Simulation summary

PBE predicts that a (010) slab of monoclinic Cs4RbF5 (cesium rubidium fluoride) (#12) (film thickness 8.5 Å) has a γ_surf of 0.2 J/m2.
MACE-MPA-0 (machine-learned potential) gives rhombohedral YGaAl2O6 (yttrium gallium aluminum oxide) (#146) a V/N of 10 Å3/atom.
LDA predicts that a neutral Ge antisite on the C site (Ge_C) in tetragonal Ge2CO2 (#119) (-0.5% biaxial strain in the (001) plane of the ordered structure, 25-atom supercell, referenced to the pure elements) (remark: doubtful: it includes the strain energy of another functional's geometry) has a ΔEf of 2.7 eV.
As measured, MgSe (cubic) has a density of 4.2 g/cm³. PBEsol gives zinc-blende MgSe (#216) a lattice parameter a of 5.936 Å, a mass per unit volume of 3.279 g/cm^3, a ⟨dNN⟩ of 2.571 Å and a mean Mg–neighbor distance (4 nearest neighbors) of 2.571 Å.